{"compound": "Al(CH3)3 adsorbed on an aluminum-terminated RuAl(100) slab precovered with 5.6 chlorine atoms per nm²", "system": "slab area 1.07 × 10⁻¹⁴ cm² per cell", "method": "r2SCAN+rVV10//rev-vdW-DF2", "remark": "the same calculation in rev-vdW-DF2 missed its lab check on clean surfaces; the search may have missed a lower arrangement of the layer", "adsorption energy (negative values indicate binding) [eV]": -2.21, "adsorption energy relative to that on the clean surface (positive = destabilized) [eV]": -0.50}
{"compound": "MoF6(ads) on CO-precovered Mo(110) with a CO areal density of 5.3 × 10^14 cm⁻²", "system": "slab area 1.12 × 10⁻¹⁴ cm² per cell", "method": "rev-vdW-DF2", "remark": "this method missed its lab check on clean surfaces; the layer rearranges into a higher form than its reference, and a lower one may exist; an adsorbed state may be short-lived", "adsorption energy (negative values indicate binding) [eV]": -2.23, "adsorption energy relative to that on the clean surface (positive = destabilized) [eV]": 0.36}